Computed values

formula & symmetry & method & transverse speed of sound in a polycrystal [km/s] & elastic Debye temperature [K] \\
\hline
InS$_2$Se$_2$Ta$_2$ & Cm & PET-OMat-S (machine-learned potential) & 1.616 & 187.0 \\